| crystal | space group | system | functional | remark | result |
|---|---|---|---|---|---|
| hydroxylated α-cristobalite SiO<sub>2</sub>(101) (single silanols, 4.9 OH/nm²) | - | Ru atom (in CHO2Ru; bonded to 2 O, and to 2 O of the surface) of the adsorbed product of the step O-Ru(C5H5)* + HCOOH → O-Ru(O2CH)* + CpH (earlier: RuCp2 binds at O-H and loses Cp as CpH), adsorbed at a surface density of 0.61 × 10¹⁴ per cm² | r2SCAN on r2SCAN+rVV10 geometries | the product may have lower forms | ground-state Bader charge of Ru 1.10 e; Bader charge on core-ionised Ru, counting the hole's positive charge 1.15 e; ground-state spin moment localized on Ru 1.74 Bohr magnetons; spin moment on the ruthenium atom in the core-hole final state 1.36 Bohr magnetons; change in adsorbate Bader electron population from the ground state to the core-hole state (overestimates electron transfer) 0.61 |
| bare Ru(0001) | - | surface Ru atom (bonded to H and 9 Ru; level with the adsorbate-free surface's top heavy atom; one of 3 alike) beside intact adsorbed Hf(OtBu)4, coverage 0.63 per nm² | r2SCAN on r2SCAN+rVV10 geometries | - | ground-state Bader charge of Ru -0.02 e; Bader charge on core-ionised Ru, counting the hole's positive charge -0.29 e |
| MoSi<sub>2</sub> (molybdenum disilicide) | I4/mmm, tetragonal | brittle cleavage along a (001) sheet of Ru solutes occupying Mo lattice sites, C11b structure, 2.44 Ru per nm² or 1 per 4 primitive cells of the plane, neutral cell, cut between atomic planes 1.33 Å apart, with Si outermost on both sides, with Ru in the crystal before cleaving | r2SCAN | - | Bader charge on Ru -0.78 e; shortest Ru-Si interatomic distance 2.61 Å; dilation normal to the plane of the sheet -0.03 Å |
| Ni<sub>3</sub>Si (trinickel silicide) | Pm-3m, cubic | Ru diffusion via vacancies, substitutional on the Ni site, paired with V_Ni | r2SCAN | - | QTAIM (Bader) net atomic charge of Ru at the saddle point -0.55 e; magnetic moment of Ru at the transition state 0.08 Bohr magnetons; relaxation volume ΔV<sub>rel</sub> at the transition state 4.0 Å^3; minimum Ru-Si distance at the transition state 2.44 Å; minimum Ru-Ni distance at the transition state 2.49 Å |
| IrAl | Pm-3m, cubic | Ru diffusion via vacancies, substitutional on the Ir site, paired with V_Ir | r2SCAN | - | QTAIM (Bader) net atomic charge of Ru at the saddle point -1.95 e; magnetic moment of Ru at the transition state 0 Bohr magnetons; relaxation volume ΔV<sub>rel</sub> at the transition state 1.4 Å^3; minimum Ru-Al distance at the transition state 2.54 Å; minimum Ru-Ir distance at the transition state 2.93 Å |